{"compound": "an antiparallel bilayer of ZrSe2 in AbC AcB stacking", "system": "sites lettered from the bottom, anions in capitals", "method": "optB86b-vdW", "remark": "not checked against measurements; sensitive to the choice of valence shells", "interlayer spacing between the facing atomic planes [Å]": 3.072}
{"compound": "bilayer of α-In2Se3 (fourfold side down) on α-In2Se3 (fourfold side up) in AcBbA BaAcB stacking", "system": "stacking order: bottom → top, anions: uppercase", "method": "r2SCAN+rVV10", "remark": "not checked against measurements", "interlayer spacing between the facing atomic planes [Å]": 3.166, "interlayer shear mode of rigid layers [cm-1]": 11.4, "interlayer breathing mode of rigid layers [cm-1]": 21.8}
{"compound": "3R-stacked bilayer MoS2 (AbA BcB)", "system": "with -1% biaxial strain applied, stacking notation starts at the bottom, capitals mark anions", "method": "optB86b-vdW", "remark": "not checked against measurements; sensitive to the choice of valence shells", "interlayer spacing between the facing atomic planes [Å]": 3.061}
{"compound": "a parallel bilayer of WSe2 in AbA BcB stacking", "system": "under a vertical pressure of 1 GPa, sites lettered from the bottom, anions in capitals", "method": "LDA", "remark": "not checked against measurements", "interlayer spacing between the facing atomic planes [Å]": 2.964, "electrostatic potential step (vacuum above minus below) [mV]": -82.4, "interlayer shear mode of rigid layers [cm-1]": 19.4, "interlayer breathing mode of rigid layers [cm-1]": 31.1, "splitting of the top two valence bands at K [meV]": 99, "mean electrostatic potential at the upper layer's atoms minus the lower's [mV]": -79.0}
{"compound": "antiparallel-stacked PtS2 bilayer in the AbC AcB configuration", "system": "with -2% biaxial strain applied, stacking notation starts at the bottom, capitals mark anions", "method": "rev-vdW-DF2", "remark": "not checked against measurements; sensitive to the choice of valence shells", "interlayer spacing between the facing atomic planes [Å]": 2.858}
{"compound": "a parallel bilayer of BN in Ab Bc stacking", "system": "at +2% biaxial strain, sites lettered from the bottom, anions in capitals", "method": "optB86b-vdW", "remark": "not checked against measurements; sensitive to the choice of valence shells", "interlayer spacing between the facing atomic planes [Å]": 3.267}
{"compound": "MoSe2 (bottom)/MoSSe (top) bilayer with stacking sequence AbA BcB and Se-Mo-S planes in ascending order", "system": "anion positions in capital letters, lowest plane first, strained to remove the lattice mismatch", "method": "rev-vdW-DF2", "remark": "not checked against measurements; sensitive to the choice of valence shells", "interlayer spacing between the facing atomic planes [Å]": 3.187}
{"compound": "antiparallel-stacked HfS2 bilayer in the AbC AcB configuration", "system": "with -4% biaxial strain applied, stacking notation starts at the bottom, capitals mark anions", "method": "rev-vdW-DF2", "remark": "not checked against measurements; sensitive to the choice of valence shells", "interlayer spacing between the facing atomic planes [Å]": 3.003}
{"compound": "bilayer of MoSSe (S-Mo-Se from the bottom) in AbA BaB stacking", "system": "stacking order: bottom → top, anions: uppercase", "method": "rev-vdW-DF2", "remark": "not checked against measurements; sensitive to the choice of valence shells", "interlayer spacing between the facing atomic planes [Å]": 3.101}
{"compound": "bilayer of H-MoSTe (Te-Mo-S from the bottom) on WSe2 in AbA BcB stacking", "system": "anion positions in capital letters, lowest plane first, strained to remove the lattice mismatch", "method": "optB86b-vdW", "remark": "not checked against measurements; sensitive to the choice of valence shells", "interlayer spacing between the facing atomic planes [Å]": 3.420}